Simulation summary

amorphous Ga-Zn-O with Ga:Zn = 1:1, O atom (bonded to 2 Ga and 1 Zn; 2.89 Å from the defect) at an O vacancy (charge 0; the missing O was bonded to 2 Ga and 1 Zn; nearest metals Zn at 1.6 Å, Ga at 1.6 Å, Ga at 2.7 Å, Zn at 3.7 Å and Ga at 3.7 Å); r2SCAN (remark: not checked against measurements; a learned potential made the glass; with the core hole its sign may differ); ΔEB(O 1s, initial state) with respect to the pristine-film O average 0.35 eV; change in the atom's initial-state O 1s binding energy on introducing the defect 0.20 eV
gas-phase reaction PCl2I → PCl2 + I; ωB97M(2)//PBE0-D3(BJ); ΔH_diss(298 K) of the bond 187.6 kJ mol⁻¹
4H-SiC (space group P6_3mc, No. 186), substitutional Cr on the Si site (Cr_Si), at the 2b Wyckoff position with 4 C nearest neighbours, average distance 1.89 Å; G₀W₀@r²SCAN + r²SCAN relaxation energies (remark: less sure for a partly filled d or f shell; a charge may not be stable; the host's gap may be too narrow; not converged with the cell's size; not checked against measurements); trap level Et − Ev (2+/+) 0.22 eV
180° domain wall of (010) orientation in HfO2 in its polar orthorhombic Pca2_1 structure, with the tetragonal pattern reversed and the polar layers shifted by half a cell, at +1% biaxial strain across the polar axis; r²SCAN+rVV10 (remark: not checked against measurements); theoretical VBM–CBM gap (of a single domain, on the supercell's k-mesh) 4.97 eV; theoretical VBM–CBM gap (with the walls, on the supercell's k-mesh) 4.28 eV; VBM position relative to the single-domain VBM 0.46 eV; CBM shift with respect to the single domain -0.24 eV
the reaction SiHI3* → SiHI2* + I* on Si-terminated C54-TiSi2(111); r²SCAN+rVV10//rev-vdW-DF2 (remark: the same calculation in rev-vdW-DF2 missed its lab check); transition-state energy relative to the adsorbed reactant 0.33 eV; apparent activation barrier, referenced to the gas-phase reactant -0.32 eV
Zn_1 on Co(0001); RPBE; shortest interatomic distance to Co at the top of the lowest hopping barrier 2.45 Å; zTS − z_top(clean) for the lowest-barrier hop 2.07 Å; atoms-in-molecules (AIM) charge at the saddle point of the minimum-barrier hop 0.17 e; absolute Hirshfeld spin moment of the adatom at the saddle point of the easiest hop 0.04 Bohr magnetons
GaAs (F-43m) with Si on 3.12% of the As sites (6.9×10²⁰ cm⁻³), periodic array of neutral dopants, at the undoped r2SCAN lattice, no spin-orbit coupling; r2SCAN (remark: the same calculation in HSE06 missed its lab check); theoretical Eg(charged) − Eg(neutral) for the undoped host with as many holes in jellium 0.006 eV; increase in the absorption threshold energy on adding the same number of holes to the undoped host in jellium 0.422 eV; optical mass m_opt with the acceptors replaced by host atoms and jellium at the same hole count 0.411 m₀; unscreened free-carrier plasma energy of the dopant-free host under p-type jellium doping to the same carrier concentration 1.52 eV
oxidation of the Ge–H bond in the SiGe cluster model GeH(SiH3)(OH)–H by H2O2 in aqueous solution, 3 additional explicit water molecules, 1 M etchant, single-step oxidation; ωB97M-V/C-PCM//B3LYP-D4 (remark: this method missed its lab check); relative Gibbs energy of the pre-reactive complex (25 °C, separated reactants as zero) 22.1 kJ mol⁻¹; Gibbs free energy of the product complex relative to the separated reactants at 25 °C -362.3 kJ mol⁻¹